Simulation summary

When the Ga3RhSn2Y3(10-10) surface [P-62m] (12.4 Å film) is calculated with PET-MAD-S 1.6 (machine-learned potential), the surface energy is 1.0 J/m2.
We ran PBEsol+D3(BJ) on the MgO3Zn2(110) surface [C2221] (12.9 Å film) (remark: doubtful: it includes the strain energy of another functional's geometry) and found that its surface energy is 2.1 J/m2.
When the ordered V2In0.5Al0.5C(11-20) surface [P-6m2] (4.4 Å film) is calculated with r2SCAN+D3(BJ)-ATM, the surface energy is 2.7 J/m2.
When the CoFePt(100) surface [I4mm] (6.7 Å film) is calculated with MACE-MPA-0 (machine-learned potential), the surface energy is 2.1 J/m2.
We ran DFT (PBEsol) on the NiPtSi(100) surface [P4/nmm] (12.4 Å film) and found that its surface energy is 2.1 J/m2.
We ran PBEsol+D3 on the H4K2Mg(001) surface [I4/mmm] (13.4 Å film) (remark: doubtful: it includes the strain energy of another functional's geometry) and found that its surface energy is 0.2 J/m2.
We ran DFT (PBEsol) on the (010) surface of Ru2PtCuAl2 [Cmmm] (12.6 Å film) and found that its surface energy is 2.5 J/m2.
When the AuMoTi2(110) surface [P4/mmm] (9.1 Å film) is calculated with hybrid DFT (HSE06) (remark: doubtful: it includes the strain energy of another functional's geometry), the surface energy is 2.1 J/m2.